{"formula": "PbSi3C2Ge2", "sg": "Amm2", "xc": "SCAN", "remark": "doubtful: it includes the strain energy of another functional's geometry", "E_f [eV atom⁻¹]": 0.50}
{"formula": "Ir-Rh-Ag compound IrRhAg6", "sg": "P-6m2", "xc": "r2SCAN+SOC", "remark": "doubtful: it includes the strain energy of another functional's geometry", "E_f [eV atom⁻¹]": 0.32}
{"formula": "MnCoSi2O6", "sg": "C2/c", "xc": "PBE+U", "E_f [eV atom⁻¹]": -2.62}
{"formula": "Al6CuNiTi2Co2", "sg": "Pmm2", "xc": "DFT (PBEsol)", "E_f [eV atom⁻¹]": -0.38}
{"formula": "Ga5P4As", "sg": "Cm", "xc": "SCAN", "remark": "doubtful: it includes the strain energy of another functional's geometry", "E_f [eV atom⁻¹]": -0.44}
{"formula": "Cd2HgS2Se", "sg": "P3m1", "xc": "DFT (PBE)", "E_f [eV atom⁻¹]": -0.46}
{"formula": "MgZnSe2 (magnesium zinc selenide)", "sg": "R-3m", "xc": "DFT-LDA", "E_f [eV atom⁻¹]": -0.86}
{"formula": "SnGeSb4Te8", "sg": "P1", "xc": "DFT (PBE)", "E_f [eV atom⁻¹]": -0.07}